Relaxed structures from a DFT study of the etch step (*Ge)(*Si)(*SiH)GeH + HF(g) → (*Ge)(*SiH)GeHF + *SiH (HF breaking the Ge-Si back bond) on Si0.5Ge0.5(100)-(2×1), with one H on each dimer atom

They can include metastable forms, forms that only their symmetry keeps from distorting, and reference structures, such as a clean host or a free molecule. Many lattices were held, and may come from another functional. Learned potentials proposed many of the starting structures, and made any amorphous part.

A slab (1 F, 28 Ge, 25 H and 28 Si atoms), relaxed in r2SCAN+rVV10 with the first 32 atoms held:
82
Lattice="11.0667 0 0 0 11.0667 0 0 0 25" pbc="T T F"
H 3.598 0.842 6.015
H 9.121 0.841 6.005
H 4.704 1.916 6.021
H 10.257 1.954 6.036
H 0.807 3.582 6.037
H 6.372 3.599 6.016
H 1.93 4.685 6.029
H 7.483 4.721 6.046
H 9.133 6.326 6.044
H 3.584 6.371 6
H 4.724 7.489 6.036
H 10.237 7.505 6.044
H 0.831 9.102 6.049
H 6.342 9.119 6.042
H 1.928 10.234 6.016
H 7.467 10.225 6.018
Ge 2.767 0 6.959
Ge 8.3 0 6.959
Si 0 2.767 6.959
Ge 5.533 2.767 6.959
Ge 2.767 5.533 6.959
Si 8.3 5.533 6.959
Si 0 8.3 6.959
Si 5.533 8.3 6.959
Si 1.383 1.383 8.343
Ge 6.917 1.383 8.343
Si 4.15 4.15 8.343
Ge 9.683 4.15 8.343
Si 1.383 6.917 8.343
Si 6.917 6.917 8.343
Ge 4.15 9.683 8.343
Ge 9.683 9.683 8.343
Si 2.723 2.808 9.672
Si 0.054 5.512 9.706
Ge 5.534 5.534 9.729
Ge 2.754 8.279 9.746
Si 8.258 8.299 9.689
Si 5.551 11.045 9.719
Ge 11.063 0.047 9.765
Ge 8.331 2.743 9.794
Ge 4.117 1.386 10.988
Ge 9.665 6.897 10.993
Si 1.367 4.123 11.136
Si 6.937 4.169 11.073
Si 1.397 9.705 11.063
Si 9.715 1.4 11.239
Ge 4.164 6.923 11.231
Ge 6.907 9.661 11.176
Ge 5.536 2.774 12.373
Si 8.274 5.551 12.376
Ge 11.05 8.329 12.371
Si 2.767 11.059 12.362
Si 0.036 2.765 12.586
Ge 2.734 5.484 12.619
Ge 8.34 11.055 12.646
Si 5.543 8.302 12.658
Si 1.458 1.289 13.826
Si 4.091 9.785 13.836
Ge 6.826 1.431 13.944
Ge 9.632 4.237 13.865
Si 6.986 6.839 13.874
Ge 1.28 6.971 13.929
Si 9.777 9.604 13.931
Ge 4.23 4.077 13.96
Si 4.989 0.456 15.128
Si 6.067 5.074 15.137
Ge 2.257 8.882 15.094
Si 0.503 10.601 15.079
Ge 3.255 2.18 15.155
Ge 7.775 3.318 15.171
Si 10.521 6.051 15.155
Ge 8.793 7.784 15.153
H 5.332 0.043 16.518
H 5.724 5.452 16.535
H 10.877 5.649 16.547
H 0.182 11 16.481
H 2.818 2.521 16.598
H 8.19 2.969 16.619
F 5.348 8.202 16.605
H 8.377 8.16 16.589
H 4.428 8.359 16.628
H 2.674 8.549 16.56

A slab (1 F, 28 Ge, 25 H and 28 Si atoms), relaxed in r2SCAN+rVV10 with the first 32 atoms held:
82
Lattice="11.0667 0 0 0 11.0667 0 0 0 25" pbc="T T F"
H 3.598 0.842 6.015
H 9.121 0.841 6.005
H 4.704 1.916 6.021
H 10.257 1.954 6.036
H 0.807 3.582 6.037
H 6.372 3.599 6.016
H 1.93 4.685 6.029
H 7.483 4.721 6.046
H 9.133 6.326 6.044
H 3.584 6.371 6
H 4.724 7.489 6.036
H 10.237 7.505 6.044
H 0.831 9.102 6.049
H 6.342 9.119 6.042
H 1.928 10.234 6.016
H 7.467 10.225 6.018
Ge 2.767 0 6.959
Ge 8.3 0 6.959
Si 0 2.767 6.959
Ge 5.533 2.767 6.959
Ge 2.767 5.533 6.959
Si 8.3 5.533 6.959
Si 0 8.3 6.959
Si 5.533 8.3 6.959
Si 1.383 1.383 8.343
Ge 6.917 1.383 8.343
Si 4.15 4.15 8.343
Ge 9.683 4.15 8.343
Si 1.383 6.917 8.343
Si 6.917 6.917 8.343
Ge 4.15 9.683 8.343
Ge 9.683 9.683 8.343
Si 2.723 2.809 9.674
Si 0.054 5.512 9.706
Ge 5.534 5.534 9.729
Ge 2.755 8.279 9.746
Si 8.257 8.299 9.689
Si 5.55 11.046 9.719
Ge 11.063 0.047 9.763
Ge 8.331 2.744 9.794
Ge 4.117 1.387 10.99
Ge 9.664 6.896 10.993
Si 1.368 4.126 11.139
Si 6.937 4.17 11.074
Si 1.395 9.703 11.062
Si 9.716 1.401 11.237
Ge 4.164 6.921 11.232
Ge 6.905 9.661 11.176
Ge 5.533 2.78 12.376
Si 8.273 5.552 12.378
Ge 11.052 8.325 12.37
Si 2.764 11.059 12.36
Si 0.035 2.767 12.586
Ge 2.729 5.491 12.625
Ge 8.345 11.052 12.64
Si 5.542 8.301 12.659
Si 1.453 1.286 13.825
Si 4.073 9.768 13.834
Ge 6.84 1.439 13.938
Ge 9.632 4.24 13.866
Si 6.989 6.843 13.877
Ge 1.289 6.988 13.938
Si 9.782 9.605 13.926
Ge 4.23 4.084 13.966
Si 4.983 0.462 15.087
Si 6.065 5.085 15.144
Ge 2.264 8.882 15.134
Si 0.507 10.594 15.076
Ge 3.247 2.185 15.156
Ge 7.775 3.325 15.178
Si 10.53 6.052 15.152
Ge 8.803 7.784 15.151
H 5.326 0.027 16.489
H 5.72 5.479 16.538
H 10.876 5.649 16.545
H 0.165 11.01 16.468
H 2.83 2.501 16.609
H 8.19 2.97 16.625
H 8.402 8.158 16.591
F 5.575 8.381 16.567
H 2.661 8.554 16.583
H 5.426 9.301 16.591

A slab (1 F, 28 Ge, 25 H and 28 Si atoms), relaxed in r2SCAN+rVV10 with the first 32 atoms held:
82
Lattice="11.0667 0 0 0 11.0667 0 0 0 25" pbc="T T F"
H 3.598 0.842 6.015
H 9.121 0.841 6.006
H 4.704 1.916 6.021
H 10.257 1.954 6.036
H 0.807 3.582 6.037
H 6.372 3.599 6.017
H 1.93 4.685 6.029
H 7.483 4.721 6.046
H 9.133 6.326 6.044
H 3.584 6.371 6
H 4.724 7.488 6.036
H 10.237 7.505 6.044
H 0.831 9.102 6.049
H 6.342 9.119 6.042
H 1.928 10.234 6.017
H 7.467 10.225 6.018
Ge 2.767 0 6.959
Ge 8.3 0 6.959
Si 0 2.767 6.959
Ge 5.533 2.767 6.959
Ge 2.767 5.533 6.959
Si 8.3 5.533 6.959
Si 0 8.3 6.959
Si 5.533 8.3 6.959
Si 1.383 1.383 8.343
Ge 6.917 1.383 8.343
Si 4.15 4.15 8.343
Ge 9.683 4.15 8.343
Si 1.383 6.917 8.343
Si 6.917 6.917 8.343
Ge 4.15 9.683 8.343
Ge 9.683 9.683 8.343
Si 2.717 2.82 9.69
Si 0.057 5.514 9.716
Ge 5.522 5.534 9.725
Ge 2.749 8.276 9.748
Si 8.288 8.287 9.676
Si 5.538 11.053 9.711
Ge 11.063 0.041 9.767
Ge 8.332 2.741 9.791
Ge 4.094 1.377 11.003
Ge 9.686 6.902 11.023
Si 6.92 4.159 11.059
Si 1.385 9.688 11.071
Ge 6.943 9.672 11.104
Si 9.72 1.402 11.236
Si 1.369 4.154 11.177
Ge 4.158 6.926 11.237
Ge 5.507 2.782 12.374
Si 8.274 5.522 12.354
Ge 11.06 8.342 12.437
Si 2.754 11.02 12.377
Ge 8.301 0.007 12.612
Si 0.047 2.749 12.597
Si 5.621 8.309 12.56
Ge 2.726 5.538 12.702
Si 4.205 9.765 13.741
Ge 9.594 4.187 13.849
Si 6.973 6.813 13.823
Si 1.453 1.248 13.851
Ge 6.787 1.427 13.936
Si 9.692 9.623 13.915
Ge 4.204 4.059 13.989
Ge 1.234 7.007 14.077
H 3.357 8.794 14.469
Si 4.991 0.407 15.138
Si 6.052 5.072 15.126
Si 10.434 5.992 15.148
Ge 8.743 7.766 15.129
Ge 3.254 2.135 15.185
Ge 7.745 3.297 15.17
Si 0.262 10.746 15.157
Ge 1.41 8.733 15.888
H 10.784 0.317 16.393
H 5.732 5.507 16.515
H 5.377 11.041 16.508
H 2.823 2.472 16.629
H 8.169 2.955 16.616
H 10.741 5.598 16.553
H 8.296 8.139 16.559
F 2.935 9.077 16.717
H 0.594 8.15 17.068
